- Zr4Nb2CN5 [P-3m1]: r²SCAN average DOS within approximately ±0.4 eV of the Fermi level 0.259 states/eV per atom
- Pt2Co2Fe [I4/mmm], at the lattice parameters of FeCo2Ni2: GGA-PBE net magnetic moment μ 1.06 μB/atom
- InGaS2, sheet, on the lattice of InGaSe2: GGA-PBE electron affinity (EA) 5.07 eV
- zinc blende AlAs [F-43m], sheared by +6.75% between the [110] and [001] axes: GGA-PBEsol energy relative to the unstrained structure 16.75 meV/atom, shear component of the stress tensor 3.465 GPa